C4Br4S3 (No. 2)
functional: LDA
remark: doubtful
reciprocal of the direction-averaged inverse hole effective mass: 3.579 mₑ

Na2H4InO4F (No. 129)
functional: GAM
remark: doubtful
reciprocal of the direction-averaged inverse hole effective mass: 4.355 mₑ

YHfNO2 (No. 24), under 10 GPa
functional: TASK
reciprocal of the direction-averaged inverse hole effective mass: 1.010 mₑ

ScIn3AlN5 (No. 44)
functional: r2SCAN+SOC
reciprocal of the direction-averaged inverse hole effective mass: 0.733 mₑ

Cs2PtSb2 (No. 63)
functional: revTPSS
remark: doubtful
reciprocal of the direction-averaged inverse hole effective mass: 1.122 mₑ

Ag2SbInTe4 (No. 5)
functional: HSE06
remark: doubtful
reciprocal of the direction-averaged inverse hole effective mass: 0.674 mₑ

Cd3PbSeTe3 (No. 156)
functional: MVS
remark: doubtful
reciprocal of the direction-averaged inverse hole effective mass: 0.479 mₑ

Ag3TlTiS4 (No. 215)
functional: PBEsol
reciprocal of the direction-averaged inverse hole effective mass: 0.682 mₑ
arithmetic mean of the Voigt and Reuss shear moduli: 7.33 GPa
Hill Young's modulus E_H: 20.83 GPa
c11: 68.20 GPa
c12: 31.75 GPa

BaNiF6 (R-3m), +4.5% biaxial strain in the (0001) plane
functional: PBEsol
remark: doubtful
reciprocal of the direction-averaged inverse hole effective mass: 6.437 mₑ

elemental nitrogen (No. 194), under 1 GPa
functional: rev-vdW-DF2
remark: doubtful
reciprocal of the direction-averaged inverse hole effective mass: 2.696 mₑ

KBa2O6Cl (No. 166)
functional: r2SCAN
remark: doubtful: two programs disagree under PBEsol
reciprocal of the direction-averaged inverse hole effective mass: 2.673 mₑ

Ag6BiPS6 (R3)
functional: rSCAN
reciprocal of the direction-averaged inverse hole effective mass: 0.642 mₑ

KH2PO3S (No. 8), +2% (001) biaxial strain
functional: vdW-DF
reciprocal of the direction-averaged inverse hole effective mass: 8.117 mₑ
energy difference ΔE with respect to the unstrained lattice: 2.114 meV atom⁻¹
mean in-plane stress σ_∥ (positive = tensile): 1.099 GPa

C6N6O3 (No. 4), +0.75% (001) biaxial strain
functional: rVV10
remark: doubtful
reciprocal of the direction-averaged inverse hole effective mass: 4.753 mₑ

Pb2CdSnTe4 (No. 160)
functional: r2SCAN
reciprocal of the direction-averaged inverse hole effective mass: 0.247 mₑ

CsAuS2O8 (No. 2)
functional: AK13
remark: doubtful
reciprocal of the direction-averaged inverse hole effective mass: 3.740 mₑ

Pb2CdSn2S5 (No. 166)
functional: mBEEF
reciprocal of the direction-averaged inverse hole effective mass: 0.237 mₑ

Sr4MgO5 (No. 139)
functional: r2SCAN
reciprocal of the direction-averaged inverse hole effective mass: 1.084 mₑ

K3Na2Br5 (No. 139), at the lattice parameters of K3In2Br5
functional: MS0
reciprocal of the direction-averaged inverse hole effective mass: 1.855 mₑ

fcc Ar (Fm-3m)
functional: r2SCAN+rVV10
remark: doubtful
reciprocal of the direction-averaged inverse hole effective mass: 2.369 mₑ

Cd5Mg2S6Se (No. 160)
functional: r2SCAN
reciprocal of the direction-averaged inverse hole effective mass: 0.526 mₑ

Sc4Se3Te3 (No. 166), +1.5% (0001) biaxial strain
functional: rev-vdW-DF2
reciprocal of the direction-averaged inverse hole effective mass: 0.292 mₑ
energy difference ΔE with respect to the unstrained lattice: 3.436 meV atom⁻¹
mean in-plane stress σ_∥ (positive = tensile): 1.412 GPa

C6H6Se4 (P21), at 1.5 GPa
functional: rVV10
remark: doubtful
reciprocal of the direction-averaged inverse hole effective mass: 1.331 mₑ

Na2PtS2 (No. 71)
functional: PBEsol
reciprocal of the direction-averaged inverse hole effective mass: 1.089 mₑ